DFT results

According to PBEsol ΔSCF on r²SCAN+rVV10 geometries, a W atom (bonded to 5 Cl, and to O of the surface) of intact adsorbed WCl5 on (2×2)-O/Ru(0001) (0.25 ML, hcp hollow) (surface concentration Γ = 0.99 nm⁻²) (remark: not checked against measurements; about the mean of a spin-split line; less sure for a transition metal in a compound) has an EB(W 4f7/2) + Φ(adsorbate-free surface) − EB(W 4f7/2 of W bonded to 6 F in gas-phase WF6) of -7.54 eV.

At the RPBE ΔSCF on r²SCAN+rVV10 geometries level, a W atom (bonded to 5 Cl, and to 3 Ir of the surface) of intact adsorbed WCl5 on bare Ir(111) (coverage 0.98 per nm²) (remark: not checked against measurements; about the mean of a spin-split line; less sure for a transition metal in a compound) shows an EB(W 4f7/2) + Φ(adsorbate-free surface) − EB(W 4f7/2 of W bonded to 6 F in gas-phase WF6) of -7.44 eV.